DFT results

Calculations on a freestanding sheet of Zn₃SiGe₂S₉ with GGA-PBEsol (remark: doubtful: the cell and its end members may not have kept one structure) yield a mixing enthalpy ΔH_mix with respect to ZnSiS₃ and ZnGeS₃ in the same 2D structure of -13.98 meV/atom.